crystal	space group	functional	remark	result
TaNbPt$_2$	C2/m, No. 12	r2SCAN	-	DOS within ~0.2 eV of E$_F$ 0.770 states/eV per atom
Fe$_2$Ga$_2$Ge	P$\bar{3}$m1, No. 164	SevenNet-0 (machine-learned potential)	not the ground state	wavenumber of the lowest-lying optical phonon at the Brillouin zone centre (negative if imaginary) 76.29 1/cm